transition-state theory on rev-vdW-DF2//r²SCAN+rVV10 gives the reaction C2H5S* → C2H5* + S* at a full inhibitor layer of ethanethiol (bound by EtSH → C2H5S* + ½ H2; 5.9 per nm²) on bare molybdenum(110) (supercell area of 1.54 nm²) (remark: r2SCAN+rVV10 missed its lab check on layers' densities and losses; the products may lie far above their lowest places) a log10 of the reverse rate constant in s⁻¹ (250 °C) of 9.4.
transition-state theory on rev-vdW-DF2//r²SCAN+rVV10 predicts that the reaction O-H* + Hf(OtBu)4 → O-Hf(OtBu)3* + tBuOH (Hf(OtBu)4 = tetrakis(tert-butoxo)hafnium) on amorphous HfO2 with 6.7 OH per 100 Å² of surface (supercell area 2.39 nm², p_gas = 10 Pa) (remark: this method missed its lab check on sticking probabilities; includes a surface proton's move; one patch of a glass that a learned potential made) has a log10 of the reverse rate constant in s⁻¹ (250 °C) of 11.4.
transition-state theory on optB88-vdW//r²SCAN+rVV10 predicts that the reaction O-H* + Ru(chd)(CO)3 → O-Ru(CO)3(chd·H)* (Ru(chd)(CO)3 = tricarbonyl(1,3-cyclohexadiene)ruthenium) on amorphous Ta2O5 with 4.7 OH per 100 Å² of surface (supercell area 1.27 nm², p_gas = 10 Pa) (remark: r2SCAN+rVV10 missed its lab check on sticking probabilities; one patch of a glass that a learned potential made; other bonds change too; the slab has a lower form; with estimated vibrations) has a log10 of the reverse rate constant in s⁻¹ (250 °C) of 2.9.
transition-state theory on optB88-vdW//r²SCAN+rVV10 gives the reaction MoCl5 → MoCl4* + Cl* at a full inhibitor layer of aniline (bound by aniline + OH* → C6H6N* + H2O; 3.6 per nm²) on (0001) surface of wurtzite CoO bearing 5.7 bridging OH groups per square nanometre, representing cobalt native oxide (supercell area 1.40 nm², p_gas = 10 Pa) (remark: not checked against measurements; from a constrained structure, not a true saddle; its electronic state is in doubt; other bonds change too; the rate leaves out the wait in a deeper state, so may be far too fast; the top may be a constrained point on the way into the layer; this method nearly closes the oxide's gap; with estimated vibrations) a log10 of the reverse rate constant in s⁻¹ (400 °C) of 2.6.
transition-state theory on r²SCAN+rVV10 gives the reaction W(CO)6 → W(CO)5* + CO* at a full inhibitor layer of butanethiol (bound by BuSH → C4H9S* + ½ H2; 5.6 per nm²), less one molecule per cell, on bare TiN(100) (1.78 nm² cell, gas at 10 Pa) (remark: not checked against measurements; an unconfirmed saddle; other bonds change too; the reference layer relaxed to a lower form; with estimated vibrations) a log10 of the reverse rate constant in s⁻¹ (250 °C) of -0.4.
transition-state theory on r²SCAN+rVV10 predicts that the reaction O-H* + HfCp(NMe2)3 → O-Hf(C5H5)(NMe2)2* + HNMe2 (HfCp(NMe2)3 = (cyclopentadienyl)tris(dimethylamido)hafnium) on amorphous SiO2 with 4.1 OH per 100 Å² of surface (supercell area 1.45 nm², p_gas = 10 Pa) (remark: this method missed its lab check on sticking probabilities; one patch of a glass that a learned potential made; the slab has a lower form) has a log10 of the reverse rate constant in s⁻¹ (250 °C) of 8.7 and a log10 of the reaction probability per collision (250 °C) of 0.0.
transition-state theory on r²SCAN+rVV10 gives the reaction RuO4 → RuO3* + O* at a full inhibitor layer of butyl(dimethylamino)dimethylsilane (bound by SiMe2(nBu)(NMe2) → SiC8H20N* + ½ H2; 1.9 per nm²), less one molecule per cell, on bare ruthenium(0001) (supercell area 1.57 nm², p_gas = 10 Pa) (remark: not checked against measurements; an unconfirmed saddle; with estimated vibrations) a log10 of the reverse rate constant in s⁻¹ (250 °C) of 10.9 and a log10 of the reaction probability per collision (250 °C) of 0.0.
transition-state theory on HSE06-D3(BJ)//r²SCAN+rVV10 predicts that the reaction [C5H7O2]* + Mo(PhEt)2 → [C5H7O2]Mo(PhEt)* + PhEt (Mo(PhEt)2 = bis(ethylbenzene)molybdenum) at a full inhibitor layer of acetylacetone (enol) (bound by Hacac + OH* → C5H7O2* + H2O; 3.6 per nm²), less one molecule per cell, on amorphous Al2O3 with 7.2 OH per 100 Å² of surface (supercell area 1.11 nm², p_gas = 10 Pa) (remark: not checked against measurements; a lower path may exist; from a constrained structure, not a true saddle; one patch of a glass that a learned potential made; the slab has a lower form; with estimated vibrations) has a log10 of the reverse rate constant in s⁻¹ (250 °C) of -5.0 and a log10 of the reaction probability per collision (250 °C) of -31.2.
transition-state theory on rev-vdW-DF2//r²SCAN+rVV10 gives the reaction Mo(cht)(CO)3 → Mo(cht)(CO)2* + CO* (Mo(cht)(CO)3 = tricarbonyl(cycloheptatriene)molybdenum) at a full inhibitor layer of 3-hexyne (bound by hexyne → C6H9* + ½ H2; 3.4 per nm²), less one molecule per cell, on bare tungsten(110) (supercell area 1.48 nm², p_gas = 10 Pa) (remark: not checked against measurements; a spectator ligand has slipped on or left its metal; from a constrained structure, not a true saddle; the rate leaves out the wait in a deeper state, so may be far too fast; the top may be a constrained point on the way into the layer; with estimated vibrations) a log10 of the reverse rate constant in s⁻¹ (250 °C) of -8.8.
transition-state theory on rev-vdW-DF2//r²SCAN+rVV10 gives the reaction Ta(NMe2)5 → C10H29N5Ta* + H* (by C-H scission; Ta(NMe2)5 = pentakis(dimethylamido)tantalum) at a full inhibitor layer of acetic acid (bound by AcOH → C2H3O2* + ½ H2; 6.7 per nm²) on bare copper(111) (supercell area 1.48 nm², p_gas = 10 Pa) (remark: not checked against measurements; a higher saddle may lie on the way; a product has no bond to the surface, and might desorb; the inhibitors move aside, over an unknown barrier; with estimated vibrations) a log10 of the reverse rate constant in s⁻¹ (250 °C) of 2.3.
transition-state theory on r²SCAN+rVV10 gives the reaction MoO2Cl2 → MoO2Cl* + Cl* on bare Si-Co-Si-terminated CoSi2(111) surface (supercell area 1.10 nm², p_gas = 10 Pa) (remark: this method missed its lab check on sticking probabilities; a higher saddle may lie on the way; other bonds change too) a log10 of the reverse rate constant in s⁻¹ (250 °C) of 11.9.
transition-state theory on optB88-vdW//r²SCAN+rVV10 gives the reaction O-[C3H9Si]* + HfCl4 → O-HfCl3* + [C3H9Si]Cl at a full inhibitor layer of (dimethylamino)trimethylsilane (bound by SiMe3(NMe2) + H* → SiC3H9* + C2H7N; 3.4 per nm²) on amorphous TiO2 with 4.1 OH per nm² (1.46 nm² cell, gas at 10 Pa) (remark: not checked against measurements; from a constrained structure, not a true saddle; includes a rearrangement of the surface; one patch of a glass that a learned potential made; the top may be a constrained point on the way into the layer; with estimated vibrations) a log10 of the reverse rate constant in s⁻¹ (250 °C) of 2.3.